Simulation summary

Compound & Symmetry & Method & Result \\
\hline
zircon-type lanthanum orthovanadate & - & r2SCAN shifted to the HSE06 gap & lowest photon energy with direct absorption coefficient α_dir ≥ 1 μm⁻¹ 4.86 eV; calculated onset–gap separation (E_onset − E_gap) 0.28 eV; lowest photon energy with direct absorption coefficient α_dir ≥ 10 μm⁻¹ 5.21 eV; α at 589 nm (direct transitions only) 0.00 per μm; theoretical maximum power conversion efficiency of a 0.5 μm thick solar cell from direct absorption 0.0 % \\
monoclinic K5CmMo4O16 & P2/m & r2SCAN meta-GGA & hole mass mh at 2 degrees from [101] 16 mₑ; hole mass along the b-axis 20 mₑ \\
rhombohedral BaCaSe2 & R-3m & r2SCAN+rVV10 & incompressibility 46 GPa \\
cubic MgIrPtZn & F-43m & r2SCAN meta-GGA & Im ε_inter at ħω = 3 eV 9.1; Im ε_inter at ħω = 5 eV 6.3 \\
monoclinic Mn2O(PO4) & C2/c & r2SCAN+U & ratio of bulk modulus to shear modulus 2.14; longitudinal sound velocity 7.48 km/s; transverse speed of sound 4.01 km/s; average acoustic velocity 4.48 km/s; Debye temperature 590 K; minimum lattice thermal conductivity κ_min 1.7 W/m·K \\
monoclinic Cs2Ac2PaSe6 & C2/m & HSE06 hybrid DFT & calculated bandgap 2.34 eV \\
tetragonal Ba2Zn3Sb2O2 & I4/mmm & r2SCAN meta-GGA & CIELAB lightness L* 66; CIELAB red-green coordinate a* 0.00; b* coordinate in CIELAB colour space -6; chroma C* 6 \\
Pd3Au2Bi & P-3m1 & r2SCAN meta-GGA & partial DOS of Pd 4d states at EF per eV and Pd atom 0.33; partial DOS of Au 5d states at EF per eV and Au atom 0.12; partial DOS of Bi 6s states at EF per eV and Bi atom 0.091; partial DOS of Bi 6p states at EF per eV and Bi atom 0.50 \\